## SrGe4O9 in C2
r2SCAN meta-GGA results
remark: without LO-TO splitting
highest optical phonon frequency at Γ: 898 1/cm

## InAlBSb3 in Pmn2_1, no. 31
TASK results
hole conductivity effective mass (directional harmonic mean): 0.096 mₑ